Calculated properties

At the PET-OMAD-S (machine-learned potential) level, trigonal Cd₂PbSeTe₂ (space group P3m1) shows a formation energy of -0.34 eV per atom.

At the DFT (LDA) level, AlSiTe3 (space group C2/m) (remark: doubtful: it includes the strain energy of another functional's geometry) shows a formation energy of -0.25 eV per atom.

At the TPSS level, NiIn4 (space group Im-3m) shows a formation energy of 0.03 eV per atom.

At the DFT-r2SCAN level, tetragonal Al₆CoCuPt (space group P4mm) shows a formation energy of -0.36 eV per atom.

At the PET-MAD-S 1.6 (machine-learned potential) level, La2Cu6Ga (space group P-3m1) shows a formation energy of -0.18 eV per atom.

According to DFT-HSE06, NiAl5 (space group P-3m1) (remark: doubtful: it includes the strain energy of another functional's geometry) has a formation energy of -0.17 eV per atom.

According to DFT-r2SCAN, monoclinic GeO₆Sn₃Zn₂ (space group Cm) has a formation energy of -1.32 eV per atom.

According to PET-OMat-S (machine-learned potential), hexagonal CuHfLa₃S₇ (space group P6₃) (remark: doubtful: it relaxed to a cell whose proportions differ from the given one's by over 8%) has a formation energy of -1.80 eV per atom.

According to DFT-PBEsol, tetragonal AgF₆NaZn₂ (space group P4/mmm) has a formation energy of -2.06 eV per atom.

According to DFT-HSE06, orthorhombic HfNb₂O₈W (space group Cmmm) has a formation energy of -2.58 eV per atom.

At the DFT (LDA) level, orthorhombic CaCoNiSi₂ (space group Imma) (remark: doubtful: it includes the strain energy of another functional's geometry) shows a formation energy of -0.72 eV per atom.

According to DFT-r2SCAN, orthorhombic HfNV₂ (space group Cmc2₁) has a formation energy of -0.82 eV per atom.